Calculated properties

At the HSE06 hybrid DFT level, Pb5ZrTi4O15 [Cmm2] shows a ρ of 7.55 g/cm3 and an energy above the lowest-energy combination of other phases of 16 meV per atom.

According to r2SCAN+U, ScCrO4 [Cmm2, #35] has a ρ of 4.07 g/cm3 and an energy above the lowest-energy combination of other phases of 134 meV per atom.

According to r2SCAN+rVV10, Cd4TeSeS2 [I-4, #82] has a ρ of 5.34 g/cm3, an energy above the lowest-energy combination of other phases of 16 meV per atom and a cohesive energy of the solid of 2.77 eV atom⁻¹.

According to r2SCAN meta-GGA, Fe3Co4Ge [R-3m] has a ρ of 8.56 g/cm3, an energy above the lowest-energy combination of other phases of 2 meV per atom, a cohesive energy of the solid of 4.80 eV atom⁻¹ and an electronic density of states at the Fermi level N(E_F) of 0.20 per eV per atom.

At the r2SCAN meta-GGA level, α-NaVO3 shows a ρ of 2.92 g/cm3, an energy above the lowest-energy combination of other phases of -45 meV per atom and a cohesive energy of the solid of 5.36 eV atom⁻¹. Experiment gives NaVO3 (C2/c) a density of 2.91 g/cm³ (α, monoclinic, single crystal, directly measured).

According to r2SCAN+D4, ScSbTe3 [Pnma, #62] has a ρ of 5.57 g/cm3 and an energy above the lowest-energy combination of other phases of 19 meV per atom.

At the r2SCAN meta-GGA level, Ba2ScUO6 [Fm-3m, #225] shows a ρ of 7.05 g/cm3, an energy above the lowest-energy combination of other phases of -77 meV per atom and a cohesive energy of the solid of 6.64 eV atom⁻¹.

At the r2SCAN+U level, Na2Ni3(PO4)2(OH)2 [C2/m, #12] shows a ρ of 3.82 g/cm3 and an energy above the lowest-energy combination of other phases of -7 meV per atom.

At the r2SCAN meta-GGA level, Co7Ni2 [Cmcm, #63] shows a ρ of 9.22 g/cm3, an energy above the lowest-energy combination of other phases of 21 meV per atom, a cohesive energy of the solid of 4.71 eV atom⁻¹ and an electronic density of states at the Fermi level N(E_F) of 0.75 per eV per atom.

At the r2SCAN+rVV10 level, Li4La3Sb4 [Immm, #71] shows a ρ of 5.53 g/cm3, an energy above the lowest-energy combination of other phases of 40 meV per atom, a cohesive energy of the solid of 3.86 eV atom⁻¹ and an electronic density of states at the Fermi level N(E_F) of 0.30 per eV per atom.

At the r2SCAN meta-GGA level, Fe4CoAl2 [I4/mmm, #139] shows a ρ of 6.71 g/cm3, an energy above the lowest-energy combination of other phases of 59 meV per atom, a cohesive energy of the solid of 4.58 eV atom⁻¹ and an electronic density of states at the Fermi level N(E_F) of 0.58 per eV per atom.

At the rev-vdW-DF2 level, CdGa4Sb4Se [Imm2] shows a ρ of 5.41 g/cm3 and an energy above the lowest-energy combination of other phases of 20 meV per atom.